{"formula": "orthorhombic beryllium zirconium nitride (Be4ZrN4)", "sg": "Cmcm, No. 63", "xc": "HSE06 with spin-orbit coupling where it matters, at 300 K", "density-of-states mass of the holes in HSE06 [mₑ]": 2.83}
{"formula": "Ni2AsP", "sg": "P21/c", "xc": "r2SCAN meta-GGA", "bulk modulus [GPa]": 147}
{"formula": "monoclinic calcium silver tin telluride (Ca6Ag2SnTe3)", "sg": "C2/m, No. 12", "case": "(11-1)-oriented surface", "xc": "r2SCAN+rVV10", "surface energy [J/m2]": 0.6}
{"formula": "triclinic Sb16S3F42", "sg": "P1, No. 1", "xc": "HSE06 hybrid DFT", "theoretical least direct gap [eV]": 4.06, "theoretical band gap with spin-orbit coupling [eV]": 3.94}